First-principles data

ωB97X-D3(BJ) predicts that the reaction of B(CH$_{3}$)$_{3}$ with CH$_{3}$CH$_{2}$OH to form B(CH$_{3}$)$_{2}$(OCH$_{2}$CH$_{3}$) and CH$_{4}$ in the gas phase has an activation entropy at 298 K and 1 bar (from separated reactants, singlet path) of -183.8 J/(mol K) and a zero-point contribution to the activation enthalpy (from separated reactants, singlet path) of 1.7 kJ/mol. ωB97M-V//ωB97X-D3(BJ) gives the gas-phase dissociative ionization e⁻ + Pt(OH)(dmap) → Pt(dmap) + OH⁺ + 2 e⁻ (dmap: 1-dimethylamino-2-propoxo) (remark: not checked against measurements) a thermochemical threshold energy at 0 K of 16.92 eV. harmonic transition-state theory on optB88-vdW//rev-vdW-DF2 gives the reaction Ru(cymene)(chd)* + O* → Ru(chd)* + cyclo[C(CH(CH3)2)CHCHC(CH3)(O)CHCH]* on Ru(10-11) (chd: 1,3-cyclohexadiene, cymene: p-cymene) (remark: the same calculation in rev-vdW-DF2 missed its lab check on barriers; the path may rise further; only an estimate, as no saddle converged) a log10 of the forward rate constant in s⁻¹ (200 °C, per site at unit coverages) of -3.7, a log10 of the forward rate constant in s⁻¹ (300 °C, per site at unit coverages) of -0.8 and a log10 of the forward rate constant in s⁻¹ (400 °C, per site at unit coverages) of 1.3. RPBE ΔSCF on r2SCAN+rVV10 geometries gives an O atom (in C12H10Co2O6; bonded to C; one of 5 alike) of reacted dicobalt hexacarbonyl tert-butylacetylene (rearranged) on Mo(110)-(2×1) with 0.5 ML of O in threefold hollow sites (at a coverage of 0.55/nm²) (remark: its lab check passed, but had no case like this; other products may be lower) a core-level O 1s binding energy (from the Fermi level, calibrated to one measured line) of 532.40 eV. r2SCAN on HSE06 geometries gives the Pt$_{\mathrm{Ti}}$ defect in antiferrodistortive strontium titanate (charge +1, spin 1/2, about C1 symmetry, nucleus: Ti with 6 O at 1.84 to 2.07 Å, 3.98 Å from the atom with the most spin) (remark: hardly checked against measurements for such a metal; some of the distortion may be the host's own; in a test radical the isotropic part was over 25% off the all-electron value) an isotropic ⁴⁷Ti hyperfine coupling a of 0.97 MHz and an axial ⁴⁷Ti hyperfine coupling b (A∥ = a + 2b) of 0.02 MHz. G0W0@ωB97X-D3(BJ)//ωB97X-D3(BJ) predicts that gaseous TeH(CF3) (name: hydrido(trifluoromethyl)tellurium) (remark: not checked against measurements) has a binding energy of occupied level 8 (counted from the highest, with levels of like energy grouped) of 20.3 eV, a binding energy of occupied level 9 (counted from the highest, with levels of like energy grouped) of 21.6 eV, a binding energy of occupied level 10 (counted from the highest, with levels of like energy grouped) of 23.5 eV, a binding energy of occupied level 11 (counted from the highest, with levels of like energy grouped) of 38.3 eV and a binding energy of occupied level 12 (counted from the highest, with levels of like energy grouped) of 40.9 eV. r2SCAN on HSE06 geometries gives the Sr$_{\mathrm{La}}$-V$_{\mathrm{O}}$ associate in hexagonal lanthanum oxide (P$\bar{3}$m1) (charge 0, spin 1/2, on the O site with 6 La at a mean 2.73 Å, about Cs symmetry, nucleus: La with 6 O at 2.30 to 2.72 Å, with the most spin) a net spin on the atom (in its Voronoi cell) of 0.132 electrons. transition-state theory on r2SCAN+rVV10 gives a single Ga adatom on monolayer MoS2 (remark: this method missed its lab check on barriers; the program warned about an electronic state; may depend on the cell and k-mesh) a rate per path of hopping in the easiest direction (25 °C) of 7.6e+09 s⁻¹, a rate per path of hopping in the easiest direction (100 °C) of 2.9e+10 s⁻¹ and a rate per path of hopping in the easiest direction (250 °C) of 1.3e+11 s⁻¹. r2SCAN meta-GGA gives F on O's site in amorphous In-Ga-Zn oxide (In:Ga:Zn = 2:1:1) (remark: a learned potential made the glass; not checked against measurements; a lower hop is often missed; one hop doesn't show how mobile it is) a standard deviation over sites of the lowest single-hop barrier (charge +1, F moves to another place) of 0.59 eV. PBE0-D3(BJ)//ωB97X-D3(BJ) gives the reactant complex of the gas-phase abstraction Rh(Me-amd)(CO)2 + NH2 → Rh(CH3NC(CH2)NCH3)(CO)2 + NH3 (doublet; Me-amd: N,N'-dimethylacetamidinate) (remark: not checked against measurements) an enthalpy at 298 K relative to the separated reactants of -16.9 kJ/mol. RPBE on r2SCAN geometries gives Sb_Ni substitutional defect in amorphous Ni$_{50}$Ta$_{50}$ (arithmetic mean over sites) (remark: the same calculation in r2SCAN missed its lab check; a learned potential made the glass; some hops end in hardly any well; only 2 sites gave a value; sites were chosen for an easy hop of the host's atom) an activation energy of the vacancy hop relative to Ni's own (barrier difference less binding) of -0.54 eV. RPBE on r2SCAN geometries gives the Ge$_{\mathrm{N}}$ defect in TaN (tantalum nitride) (P$\bar{6}$m2) (chemical potentials bounded by the elemental phases or spontaneous vacancy formation, competing compounds not considered) (remark: not checked against measurements; may not be converged with the cell's size) a solution energy (Ta-rich, Ge from bulk Ge) of 4.26 eV and a solution energy (N-rich, Ge from bulk Ge) of 6.15 eV. harmonic transition-state theory on optB88-vdW//rev-vdW-DF2 predicts that the reaction Ni(CH2CHCH2)(Cp)* → Ni(Cp)* + CH2CHCH2* on Al/Ni-terminated NiAl(110) precovered with 12.8 Al per nm² (0.94 nm² surface supercell) (remark: the same calculation in rev-vdW-DF2 missed its lab check on clean surfaces' barriers; the barrier may be far too high, as the path may not begin at the reactant's lowest pose; the surface itself rearranges; may be too fast, as any rise to the separated fragments isn't counted) has a log10 of the reaction probability per collision from the gas (300 °C) of -0.1. r2SCAN meta-GGA gives an additional zirconium atom in the amorphous Cu$_{50}$Ta$_{50}$ matrix (geometry-optimized from the largest cavities, site average) (remark: not checked against measurements; a learned potential made the glass) a solution energy (against bulk Zr) of 0.49 eV. r2SCAN+rVV10 predicts that initially clean monoclinic WO$_{3}$(001) with 5.5 O per nm² each replaced by 2 Br (surface unit cell of 1.08 nm²) (remark: a rebuilt layer, which a real surface needn't reach) has a number of broken back bonds in the cell of 8. ωB97M-V//ωB97X-D3(BJ) gives the gas-phase abstraction Ir(EtCp)(CO)2 + Cl → Ir(cyclo[C(CH2CH2)CHCHCHCH])(CO)2 + HCl (remark: this method missed its lab check on transition metals' reaction enthalpies) a reaction enthalpy at 298 K of -7.5 kJ/mol, a Gibbs energy of reaction at 100 °C and 1 bar of -18.8 kJ/mol, a Gibbs energy of reaction at 200 °C and 1 bar of -22.3 kJ/mol, a Gibbs energy of reaction at 300 °C and 1 bar of -25.9 kJ/mol and a Gibbs energy of reaction at 400 °C and 1 bar of -29.5 kJ/mol.